Computed values

At the DFT-r2SCAN level, an ordered alloy with Cd on 1 of 16 Cu sites in Cu in Fm-3m (neutral Cu15Cd cell of symmetry Im-3m) (remark: good to about 1 Å³) shows a volume change per Cd atom relative to the pure host of 8.6 Å3.